Computed values

monoclinic Al6N3As2Sb [Cm, No. 8]
functional: DFT (r2SCAN)
remark: doubtful
D(E) averaged from about 0.4 eV below to about 0.4 eV above E_F: 0.110 states/eV per atom

CoNiV4Se8 [P-1], at 5 GPa
functional: DFT (PBEsol)
D(E) averaged from about 0.4 eV below to about 0.4 eV above E_F: 0.698 states/eV per atom